First-principles data

Bi3Sb3Se3Te2S4, 2D sheet; LDA (remark: doubtful: it includes the strain energy of another functional's geometry); E_mix (reference: BiSbSeTe2 and BiSbSeS2 sheets of the same type) 0.060 meV atom⁻¹